compound & symmetry & case & functional & remark & result \\
\hline
trinickel tetraselenide & R-3m & - & PBEsol+DMFT & - & maximum dynamically screened moment of a d shell in the paramagnetic state 0.068 μB; largest instantaneous d-shell magnetic moment 1.085 μB; quasiparticle mass enhancement 1.216 \\
Ni8As2P & C2/m & - & AM05 & - & theoretical band gap E_g 0.00 eV \\
Mn4Rh4CuIr3Si4 & P-43m & - & HISS & - & electronic density of states near the Fermi level (within about 0.4 eV) 0.209 states/eV per atom; DOS spin polarization near E_F 36.81 %; largest on-site spin moment 4.125 μB \\
AuSi2 & Pbca & - & r²SCAN & - & volume per atom 17.5 Å3/atom \\
Ag6Si & P4/mmm & - & BEEF-vdW & - & bulk modulus 75 GPa \\
Cd2ScPd3 & P4/mmm & - & GGA-PBEsol & - & theoretical band gap E_g 0.00 eV \\
Ti2CoPd2Si4 & P-3m1 & +0.8% uniaxial strain along [11-20] & HSE & - & volume per atom 15.3 Å3/atom \\
Ta5Sn3 & I4/mcm & - & GGA-PBEsol & doubtful: the average over energy may be far from the value at the Fermi level itself, and can even change the other way & electronic density of states near the Fermi level (within about 0.4 eV) 0.567 states/eV per atom \\
LaCu2O4 & I41/a & - & HISS & - & theoretical band gap E_g 0.00 eV \\
La2Ni3Pd4 & Fmmm & - & HSE & - & electronic density of states near the Fermi level (within about 0.2 eV) 0.333 states/eV per atom \\
C8H24Ga2N2 & P21/c & - & DD-RSH-CAM & - & theoretical min. direct gap 8.738 eV \\
CoNi2Si2 & I4/mmm & - & SevenNet-0 (machine-learned potential) & - & E_f -0.17 eV per atom \\
InGa2NAsP & Pm & Pm order with 56% unlike pairs & DFT-LDA & - & theoretical band gap E_g 0.00 eV \\
Ni5Sn2 & P4/mmm & on the lattice of Pt5Sn2 & GGA-PBEsol & - & bulk modulus 29 GPa \\
B4N3P & Amm2 & - & HSE & - & theoretical band gap E_g 1.43 eV \\
MoCo4Ga3 & I4/mmm & - & WC & doubtful: it includes the strain energy of another functional's geometry & E_f -0.22 eV per atom \\